Compound & Symmetry & Case & Theory & Computed electronic band gap [eV] \\
\hline
TaWMo2N4 & P-3m1 & at 3 GPa & LDA & 0.00 \\
Ga3P2As & I-4m2 & -3% biaxial strain in the (001) plane & HSE & 1.83 \\
L12 NbCo3 & Pm-3m & - & SCAN & 0.00 \\
AgIrTi2 & P4/mmm & same cell size and shape as Sc2IrAg & LDA+SOC & 0.00 \\
CSi5 & P-6m2 & -1% strain applied along the [1-100] axis & HSE & 0.00 \\
AgAcPH & P4/nmm & +3.6% shear strain between [100] and [001] & HSE & 0.53 \\
AlAsPSc & R3m & - & B1WC & 1.72 \\
PTaTi & Pmmn & same cell size and shape as TiVP & vdW-DF-cx & 0.00 \\